DFT results

compound  space group  functional  result
YNiIr2Al4  R-3m  DFT (r2SCAN)  mean net atomic charge of Y from Bader analysis 1.61 e; mean net atomic charge of Ni from Bader analysis -0.94 e; mean net atomic charge of Ir from Bader analysis -3.70 e; mean net atomic charge of Al from Bader analysis 1.68 e
CaCd4O5  I4/m  DFT (r2SCAN)  mean net atomic charge of Ca from Bader analysis 1.56 e; mean net atomic charge of Cd from Bader analysis 1.23 e; mean net atomic charge of O from Bader analysis -1.30 e
Zn₆CuY  R-3m, #166  DFT (r2SCAN)  mean net atomic charge of Y from Bader analysis 1.64 e; mean net atomic charge of Cu from Bader analysis -0.28 e; mean net atomic charge of Zn from Bader analysis -0.23 e
Zn₃Y  Cmcm, #63  DFT (r2SCAN)  mean net atomic charge of Y from Bader analysis 1.60 e; mean net atomic charge of Zn from Bader analysis -0.53 e
Zn₃Zr₄Y₂N₃  C2/c, #15  DFT (r2SCAN)  mean net atomic charge of Y from Bader analysis 1.64 e; mean net atomic charge of Zr from Bader analysis 1.51 e; mean net atomic charge of Zn from Bader analysis -1.15 e; mean net atomic charge of N from Bader analysis -1.95 e
Ti₂Zr₂SbAs  I4mm, #107  DFT (r2SCAN)  mean net atomic charge of Zr from Bader analysis 1.20 e; mean net atomic charge of Ti from Bader analysis 0.72 e; mean net atomic charge of Sb from Bader analysis -1.88 e; mean net atomic charge of As from Bader analysis -1.95 e
Ga₃MnCa₃Ge₂  P-62m, #189  DFT (r2SCAN)  mean net atomic charge of Ca from Bader analysis 1.33 e; mean net atomic charge of Mn from Bader analysis 0.00 e; mean net atomic charge of Ga from Bader analysis -0.45 e; mean net atomic charge of Ge from Bader analysis -1.33 e
Sc₂BaTe₄  Pnma, #62  r2SCAN+rVV10  mean net atomic charge of Ba from Bader analysis 1.39 e; mean net atomic charge of Sc from Bader analysis 1.71 e; mean net atomic charge of Te from Bader analysis -1.20 e